Computed values

Task: estimate the r2SCAN+rVV10 result for the etch step *InF3 + *O + HF(g) + H2O(g) → *InF3-F + *O-H + H2O(g) (HF splitting its H-F bond over InF3 and O, with H2O as the proton's relay) on fluorinated bixbyite In2O3(111), with 10.1 F per nm² (at a site with one In that starts bonded to O at 2.09, O at 2.17, O at 2.29, F at 2.11, F at 2.16 and F at 2.24 Å, 1.78 nm² cell) (remark: the surface has many forms, and lower ones may exist).
Answer: In-F distance at the transition state (a bond that the reaction forms) 2.05 Å, O-H distance at the TS (shorter of the two bonds formed) 1.09 Å, O···H distance in the TS, longer of the two bonds that form 1.41 Å, scissile F–H bond length in the transition structure 1.28 Å and scissile O–H bond length in the transition structure 1.09 Å